| crystal | symmetry | case | theory | result | experiment |
|---|---|---|---|---|---|
| half-Heusler ScAuSn | F-43m | (110) surface, 11.5 Å film | LAK | calculated electronic band gap 0.0 eV | - |
| RbLaAl2As2 | Pm | - | DFT-PBEsol | calculated widest gap in the density of states around EF 0.225 eV; calculated energy gap between occupied and unoccupied states 0.225 eV | - |
| indium(III) sulfide(0001) slab | R3̄c | film 11.7 angstroms in thickness | PBE0@PBE | calculated electronic band gap 2.4 eV | bulk In2S3 (I41/amd): band gap 2.1 eV |
| In3GaAs2Sb2 | Fmm2 | - | DFT-PBE | crystallographic density Dx 5.351 g cm⁻³; mean nearest-neighbour distance 2.641 Å; a-axis length 8.889 Å; lattice parameter b 8.939 Å; c-axis length 12.62 Å; average nearest-neighbor distance around In (CN = 4) 2.774 Å | - |